Simulation summary

trigonal InGaAlP3 [P3m1] by GW (G0W0@PBE) → theoretical bandgap energy 1.83 eV
Si5Sn [Cmmm] by DFT (PBEsol) → theoretical bandgap energy 0.00 eV